Calculated properties

ZnInGaO4 (R3m), Sb on In's site, ordered model, charge +2, no free-carrier scattering, 1e20 defects/cm³ by PBEsol (partly with r²SCAN force constants) + T-matrix and Boltzmann transport (remark: the same calculation in r2SCAN missed its lab check on dopants that give free carriers; the defect's scattering is probably a little low; the real, disordered material conducts heat much less well) -> average phonon-defect relaxation rate 1/τ at 0.5 THz, force-constant change only 0.015 ns⁻¹, average phonon-defect relaxation rate 1/τ at 1 THz, force-constant change only 0.22 ns⁻¹, average phonon-defect relaxation rate 1/τ at 1.5 THz, force-constant change only 1.0 ns⁻¹, average phonon-defect relaxation rate 1/τ at 2 THz, force-constant change only 3.8 ns⁻¹
β-Ga2O3 (C2/m), Sr on Ga's site, octahedral Ga site, charge -1, no free-carrier scattering, 1e20 defects/cm³ by r²SCAN + T-matrix and Boltzmann transport (remark: this method missed its lab check on dopants that give free carriers; the defect's scattering is probably a little low) -> average phonon-defect relaxation rate 1/τ at 1.5 THz, force-constant change only 5.3 ns⁻¹, average phonon-defect relaxation rate 1/τ at 2 THz, force-constant change only 65 ns⁻¹, average phonon-defect relaxation rate 1/τ at 3 THz, force-constant change only 74 ns⁻¹, average phonon-defect relaxation rate 1/τ at 4 THz, force-constant change only 91 ns⁻¹, average phonon-defect relaxation rate 1/τ at 6 THz, force-constant change only 70 ns⁻¹